Calculated properties

zinc-blende Si0.5Ge0.5, P-for-Ge substitution neighboring O at an interstitial site, an ordered alloy, charge -1, atom: P with 4 Si at 2.28 to 2.39 Å and 1 O at 2.59 Å, part of the defect | HSE06 ΔSCF on r2SCAN geometries (remark: such values missed their lab check, which had only other elements; one k-point can split like atoms by about 0.3 eV) | ΔE_B(P 2p) relative to P_Ge (q = +1) -1.35 eV